DFT results

Ga2TeSe (space group P-6m2) was studied in r2SCAN+rVV10 (remark: doubtful: it includes the strain energy of another functional's geometry), where its E_form equals -0.51 eV/atom.
Within PBE+D3(BJ), ScNbS4 (space group P-6m2, #187) is found to have a density of states N(E) averaged over approximately E_F ± 0.2 eV of 0.622 states/eV per atom.
Within PBE, RuIr (space group P4/mmm, #123) (+0.75% shear strain between [001] and [110]) is found to have a density of states N(E) averaged over approximately E_F ± 0.2 eV of 0.939 states/eV per atom, an avg. Fermi velocity v_F of 6.664 10⁵ m/s, a strain energy of 0.676 meV per atom and a shearing stress of 2.035 GPa.
GeSi11 (space group Cm, #8) was studied in LDA, where its harmonic mean of the directional hole effective masses equals 0.256 m_e.
Pt6ZnAl (space group P4/mmm, #123) was studied in MACE-MPA-0 (machine-learned potential), where its bulk modulus B_0 equals 215 GPa.
TaVN2 (space group P4/mmm) (at 10 GPa) was studied in PBEsol, where its computed E_gap equals 0.00 eV.
Within PBEsol, Pd2Ni2GeSi3 (space group Pm) (+1.5% biaxial strain in the (001) plane, other dimensions held) is found to have a density of states N(E) averaged over approximately E_F ± 0.2 eV of 0.325 states/eV per atom, a strain energy of 6.896 meV per atom and an average in-plane stress (tensile positive) of 5.321 GPa.
Cd2Ti2P3Cl3 (space group C2/m) was studied in PBE+D3(BJ), where its cell volume per atom equals 20.4 Å^3/atom.
Within rev-vdW-DF2, CrMoO6 (space group Amm2, #38) is found to have a density of states N(E) averaged over approximately E_F ± 0.2 eV of 0.136 states/eV per atom.
Co3NiGe4 (space group R3) (on the lattice of Co3NiSi4) was studied in PBEsol, where its density of states N(E) averaged over approximately E_F ± 0.2 eV equals 0.387 states/eV per atom.
Within r2SCAN, Li2InPb (space group Fm-3m) is found to have a cell volume per atom of 20.7 Å^3/atom.
rock-salt CaSe (space group Fm-3m, #225) (+1.5% uniaxial strain along [110]) was studied in PBE, where its harmonic mean of the directional hole effective masses equals 0.408 m_e, its strain energy equals 1.168 meV per atom and its uniaxial stress σ (positive in tension) equals 1.072 GPa.
IrAuZn2Ge2 (space group R3m, #160) was studied in r2SCAN (remark: doubtful: it includes the strain energy of another functional's geometry), where its E_form equals -0.14 eV/atom.
Within SCAN, Ba3S2Se (space group P-6m2, #187) is found to have a bulk modulus B_0 of 43 GPa.
Ba2ZnN2 (space group I4/mmm) was studied in LDA (VWN), where its computed E_gap equals 0.41 eV.
Within PET-OMat-S (machine-learned potential), Pd2GeSi (space group P2_1, #4) (+1.2% biaxial strain in the (001) plane) is found to have a cell volume per atom of 15.6 Å^3/atom.
In3AuP4 (space group Pmmm, #47) was studied in PBEsol, where its cell volume per atom equals 20.3 Å^3/atom.
NbTiV2O8 (space group Pm, #6) was studied in r2SCAN, where its cell volume per atom equals 10.7 Å^3/atom.
Mo5Co3Pt2 (space group P4/mmm, #123) was studied in PBE, where its E_form equals -0.10 eV/atom.
A two-dimensional (2D) nanosheet of CrTe2 was studied in PBE, where its density of states N(E) averaged over approximately E_F ± 0.4 eV equals 0.448 states/eV per atom and its maximum atom-resolved spin moment equals 2.996 μB.
Mo5As4 (space group I4/m, #87) was studied in LDA (remark: doubtful: it includes the strain energy of another functional's geometry), where its E_form equals -0.31 eV/atom.
Within PET-OMat-S (machine-learned potential), HfCrN2 (space group P3m1, #156) is found to have an elastic stiffness c44 of 46.68 GPa, a ν (Hill average) of 0.338, a v_L (polycrystal) of 4.807 km s⁻¹, a polycrystalline shear wave velocity of 2.378 km s⁻¹ and a Debye temperature Θ_D from the average sound velocity of 340.2 K.
Within LDA, Rb2TaNbO6 (space group P4/mmm, #123) is found to have a bulk modulus B_0 of 209 GPa.
Within PET-OMat-S (machine-learned potential), HfPt6Si6 (space group P6/mmm, #191) (at 10 GPa) is found to have a cell volume per atom of 15.0 Å^3/atom.